We ran r2SCAN+rVV10 on a free-standing (111) slab of polar orthorhombic (Pca21) Hf0.5Zr0.5O2 with 5 cation layers (polar axis c, Hf and Zr in alternate planes, in-plane lattice relaxed, with areas as cut, with 1 × (OH⁻ added on the positive face and H⁺ added on the negative face) per 45 Å² cell) (remark: not checked against measurements) and found that its mean QTAIM charge of the cations in cation plane 1 from the surface at the positive end of the polarization is 2.65 e, its mean QTAIM charge of the cations in cation plane 2 from the surface at the positive end of the polarization is 2.67 e, its mean QTAIM charge of the cations in cation plane 3 from the surface at the positive end of the polarization is 2.67 e, its mean QTAIM charge of the cations in cation plane 4 from the surface at the positive end of the polarization is 2.67 e and its mean QTAIM charge of the cations in cation plane 5 from the surface at the positive end of the polarization is 2.64 e.
We ran harmonic transition-state theory on RPBE//rev-vdW-DF2 on decomposition of adsorbed Al(CH3)2Cl to adsorbed Al(CH3)Cl and adsorbed CH3 on Al/Co-terminated CoAl(110) (remark: it probably has a faster way to split) and found that its base-10 logarithm of the forward reaction rate constant in s⁻¹ at 200 °C is 8.6, its base-10 logarithm of the forward reaction rate constant in s⁻¹ at 300 °C is 9.2, its base-10 logarithm of the forward reaction rate constant in s⁻¹ at 400 °C is 9.6, its log10 of the reverse reaction rate per site in s⁻¹ at unit coverages and 300 °C is 4.9 and its common logarithm of the reaction probability per molecule striking the surface from the gas at 300 °C is -3.9.
We ran r2SCAN-D4//ωB97X-D3(BJ) on the gas-phase ion-pair formation e⁻ + SeHF → SeF⁺ + H⁻ + e⁻ (remark: not checked against measurements) and found that its thermodynamic threshold energy at 0 K is 12.08 eV.
We ran DFT (r2SCAN) on an O atom (bonded to 3 In and 1 Zn; 3.64 Å from the defect) at an O vacancy (charge 0; the missing O was bonded to 4 In; nearest metals In at 2.0 Å, In at 2.1 Å, In at 2.3 Å, In at 2.4 Å and In at 3.5 Å) in amorphous In-Zn mixed oxide with a molar In-to-Zn ratio of 5:1 (remark: such values missed their lab check; a learned potential made the glass; it may ionize in a larger cell) and found that its oxygen-17 quadrupolar coupling C_Q is -2.34 MHz and its EFG asymmetry parameter η is 0.12.